DFT results

Calculations on Zn_Al–Hf_Al in alpha-aluminum oxide (lowest-energy configuration for each charge state) with DD-r2SCAN (remark: its two charges lie on unlike sites or axes; not checked against measurements) yield an acceptor level (0/−) above Ev of 8.44 eV, a rate of change with pressure of ET − EV for the (0/-1) level of 12 meV/GPa and a pressure dependence of the (0/-1) level depth below EC, d(EC − ET)/dP of 39 meV/GPa.
With r2SCAN with HSE06 band edges + a polaron self-interaction correction, we obtain for the Sr_Si defect in zirconium silicate (I4_1/amd) (remark: a charge may not be stable; the host's gap may be too narrow; the carriers probably lie mostly on the host's atoms) a double acceptor level (−/2−) above Ev of 2.58 eV and a double acceptor level (−/2−) below Ec of 3.87 eV.
With HISS, we obtain for S on O's site next to Sn on Si's site in alpha-quartz SiO2 (P3221) (net spin 0 μB at charge 0 and 1 μB at charge -1) (remark: this method missed its lab check) an acceptor level (0/−) above Ev of 6.99 eV and an acceptor level (0/−) below Ec of 1.99 eV.
Calculations on N_i–H_i in α-gallium nitride (total magnetization (μB): 1 for q = +1, 0 for q = 0) with DD-r2SCAN yield a donor level (+/0) above Ev of 2.00 eV and a donor level (+/0) below Ec of 1.69 eV.
Calculations on N_i–Ti_Hf in monoclinic hafnia (net magnetization 0 μB (q = +1), 1 μB (q = 0), metastable geometry for q = +1) with HISS (remark: one charge is never the lowest (negative U); this method missed its lab check) yield a donor level (+/0) above Ev of 2.14 eV and a donor level (+/0) below Ec of 4.44 eV.
With DD-r2SCAN, we obtain for interstitial C next to interstitial F in 4H-SiC (P63mc) (in its lowest form at each charge) (remark: not checked against measurements) a triple acceptor level (2−/3−) above Ev of 3.15 eV, a rate of change with pressure of ET − EV for the (-2/-3) level of 15 meV/GPa and a pressure dependence of the (-2/-3) level depth below EC, d(EC − ET)/dP of -12 meV/GPa.
With HSE06, we obtain for O_i–Y_La in hexagonal lanthana (lowest-energy configuration for each charge state) (remark: not checked against measurements) a transition level (2+/0) above Ev of 1.07 eV, a rate of change with pressure of ET − EV for the (+2/0) level of -27 meV/GPa and a pressure dependence of the (+2/0) level depth below EC, d(EC − ET)/dP of 33 meV/GPa.
With HSE06, we obtain for interstitial B in BN (F-43m) (net spin 1 μB at charge 0 and 0 μB at charge -1) an acceptor level (0/−) above Ev of 4.47 eV and an acceptor level (0/−) below Ec of 1.32 eV.